Simulation summary

formula, symmetry, system, functional, remark, Ag 3d core-level shift with respect to Ag_Cd in the -1 charge state [eV], "initial-state term of ΔEB(Ag 3d) (reference: Ag on the Cd site, defect charge -1) [eV]", final-state component of the Ag 3d CLS (vs. Ag_Cd with q = -1) [eV]
zincblende CdTe, F-43m, "silver substitutional on cadmium paired with a phosphorus substitutional on tellurium, charge +2, atom: Ag with 1 P at 2.33 Å and 1 Te at 2.59 Å, part of the defect", r2SCAN ΔSCF, "such values missed their lab check, which had only other elements", 1.45, 1.43, 0.02